First-principles data

Formula  Space group  Case  Method  Result
Be12Ti  C2/m  neutral Be vacancy (12-fold site), 26-atom cell  PBE  DOS near EF (about ±0.4 eV) 0.224 states/eV per atom
Nb₂HfCN₂  P-3m1, trigonal  -  WC  DOS near EF (about ±0.4 eV) 0.365 states/eV per atom
YB6  Pm-3m  La substituting for Y, 1 in 4  rSCAN  DOS near EF (about ±0.4 eV) 0.115 states/eV per atom
TiSi  Cmmm, orthorhombic  -  LDA+SOC  DOS near EF (about ±0.4 eV) 0.609 states/eV per atom
Al₂AgCo  P4/mmm, tetragonal  neutral aluminum antisite on the cobalt site (Al_Co), under -2.4% of biaxial strain in the (001) plane (on the ordered crystal's own axes), 32-atom cell  PBEsol  DOS near EF (about ±0.4 eV) 0.382 states/eV per atom; degree of spin polarisation around EF 0.40 %; largest on-site spin moment 0.336 μB
Al₆NbTa  Cmmm, orthorhombic  under -0.75% of biaxial strain in the (010) plane ({001} on the underlying tetragonal axes)  r²SCAN+SOC  DOS near EF (about ±0.4 eV) 0.137 states/eV per atom
NiCoSi₄  R-3m, rhombohedral  neutral cobalt self-interstitial (Coᵢ), 24-atom cell  PBE  DOS near EF (about ±0.4 eV) 0.214 states/eV per atom
VTi₅O₁₀  Amm2, orthorhombic  nitrogen at the oxygen position (N_O) (site 1 of 6), 10% N  vdW-DF-C09  DOS near EF (about ±0.4 eV) 0.441 states/eV per atom; degree of spin polarisation around EF 23.41 %; total magnetization of the cell 2.365 μB; largest on-site spin moment 1.923 μB
HfSeTe  -  antimony at the selenium position (Sb_Se) in a sheet, 25% Sb  LDA  DOS near EF (about ±0.4 eV) 0.280 states/eV per atom
MoCrW₄N₆  P1, triclinic  -  PBEsol  DOS near EF (about ±0.4 eV) 0.520 states/eV per atom; degree of spin polarisation around EF 10.81 %; largest on-site spin moment 2.004 μB
AlZrN₂  P-3m1, trigonal  carbon at the nitrogen position (C_N), 5.56% C  PBEsol  DOS near EF (about ±0.4 eV) 0.243 states/eV per atom
W₃Ta₂Ge₂Si₈  Fmm2, orthorhombic  gallium at the germanium position (Ga_Ge), 25% Ga  r²SCAN+rVV10  DOS near EF (about ±0.4 eV) 0.242 states/eV per atom
Ru9Rh  P-6m2  -  PBEsol  DOS near EF (about ±0.4 eV) 0.846 states/eV per atom
TiZrGeSi₃  C2, monoclinic  -  PBEsol  DOS near EF (about ±0.4 eV) 0.362 states/eV per atom
NiTa₃Si₄  Pm, monoclinic  arsenic at the silicon position (As_Si) (next to 2 Ni, 3 Si and 4 Ta), 25% As  PBE  DOS near EF (about ±0.4 eV) 0.483 states/eV per atom
Co  Fm-3m  Zn substituting for Co, 1 in 27  RPBE  DOS near EF (about ±0.4 eV) 1.071 states/eV per atom; degree of spin polarisation around EF -61.34 %; total magnetization of the cell 40.83 μB; largest on-site spin moment 1.646 μB